Simulation summary

Compound & Space group & Method & Result \\
\hline
tetragonal Ba2Pt4Ga3Sn & P-4m2 & r²SCAN+SOC & electronic density of states near the Fermi level (within about 0.4 eV) 0.469 states/eV per atom \\
CoNiZn2 & Fm-3m & r²SCAN & unit-cell parameter a 5.688 Å \\